DFT results

At the transition-state theory on PBE0-D3(BJ) level, the gas-phase reaction WF4 + H2 → WHF3 + HF (remark: not checked against measurements; the products need a change of spin; oxidative addition wasn't searched) shows a log10 of the rate per molecule in s⁻¹ at a co-reactant partial pressure of 100 Pa and 200 °C of -8.8, a log10 of the rate per molecule in s⁻¹ at a co-reactant partial pressure of 100 Pa and 300 °C of -6.5 and a log10 of the rate per molecule in s⁻¹ at a co-reactant partial pressure of 100 Pa and 400 °C of -4.9. According to DFT-r2SCAN, an O vacancy (charge +1; the missing O was bonded to 3 In; nearest metals In at 2.2 Å, In at 2.2 Å, In at 2.4 Å, Zn at 3.2 Å and Zn at 3.4 Å) in indium zinc oxide (amorphous, 1 In per 1 Zn) (remark: not checked against measurements; a learned potential made the glass; it may ionize in a larger cell; this form is never the stable one in HSE06) has a standard deviation of the full EPR spectrum due to In, Ga and H hyperfine splittings of 156.1 mT, a standard deviation of the full EPR spectrum due to In, Ga and H hyperfine splittings excluding the largest-contributing nucleus of 101.8 mT and a spin-density participation ratio normalised to a cell of about 160 atoms of 0.094. At the ωB97M-V//PBE0-D3(BJ) level, the gas-phase reaction TaMe4 → TaMe3 + Me (remark: spin-contaminated; a ground state's spin is unsure) shows a reaction enthalpy for bond cleavage at 298 K of 300.7 kJ/mol, a reaction Gibbs free energy at 298 K and 1 bar of 255 kJ/mol, a reaction Gibbs free energy at 500 K and 1 bar of 223 kJ/mol and a reaction Gibbs free energy at 700 K and 1 bar of 191 kJ/mol. At the DFT-HSE06 level, a silicon vacancy defect in zinc blende SiGe (an ordered alloy, charge -2, spin 1, about C3v symmetry, nucleus: Si with 4 Ge at 2.40 Å, 6.2 Å from the atom with the most spin, mean of 3 alike) (remark: the ground state is unsure; the isotropic part lacks core polarization) shows a ²⁹Si isotropic hf coupling (Axx + Ayy + Azz)/3 of -3.97 MHz and an axial component b of the ²⁹Si hyperfine tensor (A∥ = a + 2b) of -0.67 MHz. According to DFT-HSE06, a pair made of the oxygen self-interstitial and the oxygen self-interstitial in alpha-quartz silica (most stable geometry for each charge state) (remark: depends on the cell's size; not checked against measurements) has a pressure coefficient of the (0/-1) charge transition level with respect to the valence band edge of 2 meV/GPa and a pressure coefficient of the energy separation from the (0/-1) level up to the CBM of 104 meV/GPa. According to harmonic transition-state theory on optB88-vdW//rev-vdW-DF2, the H-elimination step cyclo[CH₂CH₂CH₂CH₂CH₂]* → cyclo[CH₂CH₂CH₂CH₂CH]* + H* on an Mo(110) slab (remark: the same calculation in rev-vdW-DF2 missed its lab check on barriers) has a log10 k_fwd (s⁻¹) at 200 °C of 5.5, a log10 k_fwd (s⁻¹) at 300 °C of 6.6, a log10 k_fwd (s⁻¹) at 400 °C of 7.4, a log10 of the backward rate constant in site⁻¹ s⁻¹ at 300 °C and unit coverages of 2.2 and a log10 of the reactive sticking coefficient at 300 °C of -3.8. According to DFT-PBEsol, a 6-atom Pt cluster adsorbed on Si(111) whose top Si atoms each carry one CH₃ (minimum-energy configuration found, non-reacted with the surface) (remark: the same calculation in r2SCAN+rVV10 missed its lab check; a larger cell may hold a lower, longer shape; includes a reaction with the surface; rests on an intact structure that is metastable against reacting with the surface) has a binding energy per atom relative to isolated adatoms (positive = bound) of -0.65 eV and a detachment energy of one atom to an isolated adatom of -0.11 eV. According to DFT-r2SCAN, an In atom (bonded to 6 O; 3.50 Å from the defect) at an O vacancy (charge +2; the missing O was bonded to 4 In; nearest metals In at 2.4 Å, In at 2.5 Å, In at 2.6 Å, In at 3.1 Å and In at 3.2 Å) in amorphous In-Ga oxide (In:Ga = 3:1) (remark: such values missed their lab check, which had only other elements; a learned potential made the glass; includes a lasting rearrangement of the glass) has a ¹¹⁵In NQCC (C_Q) of 215 MHz and an asymmetry parameter of the nuclear quadrupole interaction of 0.41.